When Hf2Zr2Se7Te (No. 8) (under 1.5 GPa) is calculated with r2SCAN+D3(BJ) (remark: doubtful: the gap is so narrow that the bands may be crossed or inverted), the theoretical band-gap energy is 0.02 eV.
When Sc4FeZnAlGa (No. 160) is calculated with PBEsol+DMFT, the theoretical band-gap energy is 0.00 eV.
When SrLa2Cu3Ag3 (P-62m) (+0.8% uniaxial strain along [11-20]) is calculated with TASK, the theoretical band-gap energy is 0.00 eV.
We ran SCAN on RbTlF2 (No. 38) and found that its theoretical band-gap energy is 3.43 eV.
When NbW2Mo8 (C2/m) is calculated with HSE06, the theoretical band-gap energy is 0.00 eV.
When lithium hexafluoromolybdate(IV) (Li2MoF6) (No. 149) (biaxial ε_∥ = -1%, (0001) plane) is calculated with LDA, the theoretical band-gap energy is 0.00 eV.
We ran HSE06+D3(BJ) on C2H4N2S2 (No. 14) (under 3 GPa) and found that its theoretical band-gap energy is 3.18 eV.
When Cr3B4 (No. 71) (uniaxial strain ε = -0.8% along [001]) is calculated with v2-sregTM, the theoretical band-gap energy is 0.00 eV. Experiment gives unstrained Cr3B4 (Immm) a band gap of 0 eV (metallic, no gap).